1. TlAgSe (space group Pnma): DFT-r2SCAN (remark: without LO-TO splitting) ω_max(Γ) 155 1/cm
2. CdMg2O3 (space group Cc, No. 9): DFT-r2SCAN (remark: without LO-TO splitting) ω_max(Γ) 558 1/cm
3. α-V2Cu2O7: PBEsol+U (remark: without LO-TO splitting) ω_max(Γ) 994 1/cm
4. Fr2Ag2ZrSe4 (space group C222): r2SCAN+rVV10 (remark: without LO-TO splitting) ω_max(Γ) 273 1/cm
5. V2Cs3Cl9 (space group P6_3/mmc, No. 194): r2SCAN+U+rVV10 (remark: without LO-TO splitting) ω_max(Γ) 364 1/cm
6. FeBa2O4 (space group Pnma, No. 62): r2SCAN+U (remark: has imaginary modes; without LO-TO splitting) ω_max(Γ) 718 1/cm
7. Ga2Ba2O5 (space group Imma, No. 74): DFT-r2SCAN (remark: has imaginary modes; without LO-TO splitting) ω_max(Γ) 867 1/cm
8. C7H6CuN4 (space group Cmcm, No. 63): r2SCAN+rVV10 (remark: without LO-TO splitting) ω_max(Γ) 3229 1/cm
9. monoclinic Fe3Se4 (space group C2/m): r2SCAN+rVV10 (remark: without LO-TO splitting) ω_max(Γ) 232 1/cm
10. AlInCu2Se2S2 (space group P1, No. 1): DFT-r2SCAN (remark: without LO-TO splitting) ω_max(Γ) 419 1/cm
11. Fr4Br3Cl (space group Pm-3m): r2SCAN+rVV10 (remark: without LO-TO splitting) ω_max(Γ) 81 1/cm
12. Nb3SeBr7 (space group P3m1): r2SCAN+rVV10 (remark: without LO-TO splitting) ω_max(Γ) 331 1/cm